{"formula": "solid Sc(C12H24N3)3 (C12H24N3 has SMILES CC(C)N=C([N-]C(C)C)N1CCCCC1)", "case": "molecular solid, P-1, 2 f.u. per primitive cell, assumed isostructural with the cerium analogue", "xc": "rev-vdW-DF2", "mean r(Sc–N) [angstrom]": 2.233, "closest intermolecular H···H contact [angstrom]": 2.11, "min. intermol. C-H dist. [angstrom]": 2.69, "closest intermolecular C···C contact [angstrom]": 3.50}